Calculated properties

Ba2Pt6SiSb [C2/m] by r2SCAN meta-GGA → Ba 5p orbital occupancy per atom 6.0, occupied Ba 5p band centre relative to EF -13.37 eV, Pt 5d orbital occupancy per atom 9.2, occupied Pt 5d band centre relative to EF -3.15 eV, Si 3p orbital occupancy per atom 2.9, occupied Si 3p band centre relative to EF -4.26 eV
KBe2PuCl8 [R-3] by r²SCAN+rVV10 → separation of the two highest valence bands in the VBM spin channel 0.20 eV, absolute energy difference between the majority- and minority-spin VBMs 1.17 eV
Ca2ScPaN4 [P2/m] by r2SCAN meta-GGA → electron effective mass along [101] 0.37 m0, effective mass of electrons along the crystallographic b axis 0.45 m0, electron effective mass me* at 2° to [10−1] 1.9 m0
Pd3Au2Zn [Cmmm] by r2SCAN meta-GGA → real part of the dielectric function at 633 nm -8.4, imaginary part of the dielectric function at 633 nm 18
monoclinic La2IrAgAl [P2_1/m], 193Ir nuclear gamma resonance (NGR) spectrum by r2SCAN meta-GGA → Ir isomer shift relative to Ir metal 2.16 mm/s
Fe3O(TeO3)3Cl [P21/c] by r²SCAN+U → Fe 3d orbital occupancy per atom 5.6, iron 3d band centre (filled states only, valence band top at zero) -5.88 eV, Te 5s orbital occupancy per atom 1.4, tellurium 5s band centre (filled states only, valence band top at zero) -8.14 eV, Te 5p orbital occupancy per atom 1.9, tellurium 5p band centre (filled states only, valence band top at zero) -4.32 eV
tetragonal La5ZnIn4 [P4/mmm] by r2SCAN meta-GGA → unscreened plasma frequency 3.05 eV, Fermi velocity vF (rms) 4.31 ×10⁵ m/s, ρ0 × λ 29.6 ×10⁻¹⁶ Ω m², minimum plasma energy ħω_p 2.85 eV, largest principal value of ωp 3.15 eV, resistivity × MFP along the best axis 27.8 ×10⁻¹⁶ Ω m²
orthorhombic RbRhUSe3 [Cmcm] by r²SCAN+rVV10 → ΔEf -1.21 eV/atom